Computed values

reaction Hf(cyclo[CCHCHCHCH])(N(CH3)2)3* → Hf(N(CH3)2)3* + cyclo[CCHCHCHCH]* on Hf/N-terminated HfN(100) | rev-vdW-DF2 (remark: this method missed its lab check; an adsorbate's ring lies on the surface, and has nearly left its metal; no saddle was found on the path; the top lies below the separated reactants or products) | energy of the proposed path's top above the adsorbed reactant: 0.67 eV
reaction Al(CH$_3$)$_2$Br* → Al(CH$_3$)Br* + CH$_3$* on Al-terminated D0₂₃-ZrAl$_3$(110) | optB88-vdW//rev-vdW-DF2 (remark: the same calculation in rev-vdW-DF2 missed its lab check; no saddle, as the path falls straight to the products; the top lies below the separated reactants or products) | energy of the proposed path's top above the adsorbed reactant: -0.05 eV | energy of the proposed path's top relative to the gas-phase reactant: -1.53 eV
SiH$_2$CH$_3$* → SiHCH$_3$* + H* on Pt(111) | RPBE//rev-vdW-DF2 (remark: no saddle was found on the path; a reactant or product has no intact minimum; further bonds break past the saddle; the top lies below the separated reactants or products) | energy of the proposed path's top above the adsorbed reactant: -0.01 eV
dissociation of adsorbed SiH$_2$I$_2$ into adsorbed SiHI$_2$ and adsorbed H on Ni-terminated δ-Ni$_2$Si(100), axes ordered b < a < c, at a CO precoverage of 5.7 nm⁻², simulation cell of 1.05 nm² in the surface plane | RPBE//rev-vdW-DF2 (remark: the layer rearranges into a higher form than its reference, and a lower one may exist; it may split as it lands; no saddle was found on the path) | energy of the proposed path's top above the adsorbed reactant: 0.01 eV
the reaction Al(C2H5)3* → Al(C2H5)2* + C2H5* on Al/Co-terminated CoAl(110) | r2SCAN+rVV10//rev-vdW-DF2 (remark: the same calculation in rev-vdW-DF2 missed its lab check; no saddle, as the path falls straight to the products; the slab's lower magnetic state isn't used; the top lies below the separated reactants or products) | energy of the proposed path's top above the adsorbed reactant: -0.11 eV
step HI* → H* + I* on the Si-terminated NbSi$_2$(10$\bar{1}$2) surface with a Si precoverage of 9.8 nm⁻², simulation cell of 1.53 nm² in the surface plane | r2SCAN+rVV10//rev-vdW-DF2 (remark: the same calculation in rev-vdW-DF2 missed its lab check on clean surfaces' barriers; an adsorbed state may be short-lived; no saddle, as the path falls straight to the products; the top lies below the separated reactants or products) | energy of the proposed path's top above the adsorbed reactant: -0.09 eV
SiH$_2$I$_2$(a) → SiHI$_2$(a) + H(a) on Si-terminated TaSi$_2$(10$\bar{1}$2) predosed to a coverage of 7.9 Br atoms/nm², simulation cell of 1.53 nm² in the surface plane | optB88-vdW//rev-vdW-DF2 (remark: the same calculation in rev-vdW-DF2 missed its lab check on clean surfaces' barriers; the surface itself rearranges; an adsorbed state may be short-lived; it may split as it lands; the layer has a lower arrangement that the search missed; the layer rearranges into a higher form than its reference, and a lower one may exist; may include a further rebuilding of the surface; the barrier may be far too high, as the top wasn't joined to the reactant; no saddle, as the path falls straight to the products) | energy of the proposed path's top above the adsorbed reactant: 2.37 eV
dissociation of MoO$_2$Cl$_2$* into MoO$_2$Cl* and Cl* on the Si-terminated Mo$_3$Si(110) surface precovered with 8.9 Si atoms/nm², simulation cell of 1.35 nm² in the surface plane | rev-vdW-DF2 (remark: this method missed its lab check on clean surfaces' barriers; an adsorbed state may be short-lived; no saddle, as the path falls straight to the products) | energy of the proposed path's top above the adsorbed reactant: 0.14 eV
reaction Ni(tmeda)(C2H5)Cl* → Ni(tmeda)Cl* + C2H5* on Al-terminated NiAl(100), tmeda: tetramethylethylenediamine | RPBE//rev-vdW-DF2 (remark: a bond is so stretched that an adsorbate may be little more than its pieces; a pose with a barely broken bond is lower; no saddle, as the path falls straight to the products; the top lies below the separated reactants or products) | energy of the proposed path's top above the adsorbed reactant: -0.29 eV
reaction Al(CH$_3$)$_2$Cl* → Al(CH$_3$)Cl* + CH$_3$* on Al-terminated Al$_3$Ti(110) precovered with 3.6 CH$_3$CH(CH$_3$)O per nm², simulation cell of 1.4 nm² in the surface plane | RPBE//rev-vdW-DF2 (remark: the layer rearranges into a higher form than its reference, and a lower one may exist; an adsorbed state may be short-lived; no saddle, and the path may rise further; the reactant is unbound in this method, so this means little) | energy of the proposed path's top above the adsorbed reactant: 0.84 eV
reaction Al(C$_2$H$_5$)$_3$* → Al(C$_2$H$_5$)$_2$* + C$_2$H$_5$* on Al-terminated RuAl(100) precovered with 1.9 PF$_3$ per nm², simulation cell of 1.07 nm² in the surface plane | rev-vdW-DF2 (remark: this method missed its lab check on clean surfaces' barriers; an adsorbed state may be short-lived; no saddle, and the path may rise further) | energy of the proposed path's top above the adsorbed reactant: 0.56 eV
reaction Ni(acac)* → Ni* + acac* on Ni/Si-terminated NiSi(010) (axes b < a < c), acac: acetylacetonate | r2SCAN+rVV10//rev-vdW-DF2 (remark: the same calculation in rev-vdW-DF2 missed its lab check; the surface itself rearranges; no saddle was found on the path) | energy of the proposed path's top above the adsorbed reactant: 0.69 eV
reaction Co(tmeda)Cl2* → Co(tmeda)Cl* + Cl* on Si-terminated CoSi2(111) precovered with 8.1 H per nm², 1.49 nm² cell, tmeda: tetramethylethylenediamine | RPBE//rev-vdW-DF2 (remark: an adsorbed state may be short-lived; it may split as it lands; the layer has a lower arrangement that the search missed; the barrier may be far too high, as the path may not begin at the reactant's lowest pose; the barrier may be far too high, as the top wasn't joined to the reactant; no saddle, as the path falls straight to the products) | energy of the proposed path's top above the adsorbed reactant: 0.31 eV
reaction Ru(tmm)(CO)3* → Ru(CO)3* + tmm* on Ru(10-15) precovered with 8.9 NH per nm², 1.69 nm² cell, tmm: trimethylenemethane | RPBE//rev-vdW-DF2 (remark: no saddle, as the path falls straight to the products; the reactant is unbound in this method, so this means little) | energy of the proposed path's top above the adsorbed reactant: 0.10 eV
reaction Al(iPr-amd)I2* → Al(iPr-amd)I* + I* on Al/Cu-terminated η2-CuAl(001) (axes b < c < a), iPr-amd: N,N'-diisopropylacetamidinate | r2SCAN+rVV10//rev-vdW-DF2 (remark: the same calculation in rev-vdW-DF2 missed its lab check; no saddle, as the path falls straight to the products) | energy of the proposed path's top above the adsorbed reactant: 0.00 eV | energy of the proposed path's top relative to the gas-phase reactant: -2.07 eV
dissociation of adsorbed MoO$_2$I$_2$ into adsorbed MoO$_2$I and I on B-precovered Mo(321) (16.2 B atoms per nm²), simulation cell of 1.11 nm² in the surface plane | RPBE//rev-vdW-DF2 (remark: it may split as it lands; the search may have missed a lower arrangement of the layer; no saddle was found on the path; the top lies below the separated reactants or products) | energy of the proposed path's top above the adsorbed reactant: -0.31 eV